Task: estimate the r2SCAN+SOC result for a germanium substitutional in Ir (1 of 27 replaced).
Answer: density of states within about 0.4 eV of the Fermi level 0.891 states/eV per atom

Task: estimate the DFT-r2SCAN result for Gd2BiO2 [I4/mmm].
Answer: density of states within about 0.4 eV of the Fermi level 0.123 states/eV per atom, spin polarisation near the Fermi level -3.71 % and largest spin moment on one atom 6.753 μB

Task: estimate the DFT-r2SCAN result for manganese replacing chromium in cubic CrPt7 [#225] (1 of 4 replaced).
Answer: density of states within about 0.4 eV of the Fermi level 1.188 states/eV per atom, spin polarisation near the Fermi level 20.14 %, net spin moment of the cell 18.36 μB and largest spin moment on one atom 4.304 μB

Q: What does DFT-PBEsol give for manganese replacing aluminum in cubic PdAl2 [#225] (1 of 32 replaced) (remark: doubtful)?
A: The density of states within about 0.4 eV of the Fermi level is 0.377 states/eV per atom.

Q: What does TM give for tetragonal ordered Hf0.5Zr0.5Au [#99]?
A: The density of states within about 0.4 eV of the Fermi level is 0.520 states/eV per atom.

Q: What does DFT-PBEsol give for rhombohedral Ba2SrAg [#160]?
A: The density of states within about 0.4 eV of the Fermi level is 1.240 states/eV per atom.

Task: estimate the DFT-r2SCAN result for manganese replacing cobalt in monoclinic CoSi [#14] (1 of 16 replaced).
Answer: density of states within about 0.4 eV of the Fermi level 0.251 states/eV per atom, spin polarisation near the Fermi level -20.66 %, net spin moment of the cell 1.698 μB and largest spin moment on one atom 1.037 μB

Task: estimate the DFT-HSE06 result for neutral hydrogen in an interstitial position in orthorhombic Hf5Sb3 [#69] (32-atom supercell).
Answer: density of states within about 0.4 eV of the Fermi level 0.330 states/eV per atom

Task: estimate the DFT-HSE06 result for tantalum replacing molybdenum in tetragonal Nb2MoSi2 [#127] (1 of 6 replaced).
Answer: density of states within about 0.4 eV of the Fermi level 0.454 states/eV per atom

Q: What does HISS give for a neutral missing lanthanum atom (site 1 of 5) in tetragonal MgLa12In3 [#123] (32-atom supercell)?
A: The density of states within about 0.4 eV of the Fermi level is 0.919 states/eV per atom.

Task: estimate the AM05 result for Y2NiCuC [P4/mmm].
Answer: density of states within about 0.4 eV of the Fermi level 0.649 states/eV per atom

Task: estimate the DFT-r2SCAN result for scandium replacing platinum in L12 TiPt3 [#221] (8.33% Sc doping) (remark: doubtful).
Answer: density of states within about 0.4 eV of the Fermi level 0.793 states/eV per atom